Calculated properties

Calculations on F<sub>3</sub>Pb [P4<sub>2</sub>/m] with HSE06+D3 yield a calculated bandgap energy of 3.56 eV. Calculations on Fe<sub>2</sub>O<sub>5</sub>Y [Pbam] with r2SCANh yield a calculated bandgap energy of 2.12 eV. With hybrid DFT (HSE06), we obtain for BiMg2ScO6 [R3] a calculated bandgap energy of 3.28 eV. With hybrid DFT (HSE06), we obtain for LiNa<sub>2</sub>O<sub>8</sub>RbSc<sub>4</sub> [R3m] a calculated bandgap energy of 4.20 eV. Calculations on AlIr<sub>2</sub>Sc [Fm-3m] with hybrid DFT (HSE06) yield a calculated bandgap energy of 0.00 eV. With r2SCAN+rVV10, we obtain for HfSnSeS2 [Pnma] a calculated bandgap energy of 1.02 eV. With hybrid DFT (HSE06), we obtain for Ga<sub>3</sub>Ge<sub>2</sub>O<sub>14</sub>Sr<sub>3</sub>Ta [P321] a calculated bandgap energy of 5.34 eV. With DFT (r2SCAN), we obtain for Ga<sub>2</sub>HgS<sub>2</sub>Se<sub>2</sub> [C2] a calculated bandgap energy of 1.63 eV.